Calculated properties

ferroelectric orthorhombic hafnium(IV) oxide, (Si$_{Hf}$ + La$_{Hf}$) complex / HSE06 hybrid DFT (remark: some electrons of La_Hf–Si_Hf(-3) may be the host's own; shallow levels aren't counted) / lowest stable net charge: -3 e